First-principles data

a bilayer of α-In2Se3-type In2S3 (fourfold side down) on α-In2Se3-type In2S3 (fourfold side up) sliding from AcBbA BcCaB to AcBbA CaAbC stacking, at +4% biaxial strain, sites lettered from the bottom, anions in capitals
functional: rev-vdW-DF2
remark: not checked against measurements; this method probably binds layers somewhat too strongly; a change to the β form may be easier than sliding
sliding barrier: 27.98 meV per unit cell
sliding barrier per area: 1.974 meV/Å²